At the r²SCAN level, LaIr₂SnP [P4/nmm] shows a g(E_F) of 0.34 per eV per atom.
According to r²SCAN, Pd₅Te [Cmmm] has a g(E_F) of 0.61 per eV per atom.